Q: What does DFT-r2SCAN give for Si on Y's site next to Zr on Y's site in cubic Y2O3 in Ia-3 (charge -1, C1 symmetry, atom: the defect's Si, with 2 O as neighbours)?
A: The bond angle θ(O-Si-O) is 109 °.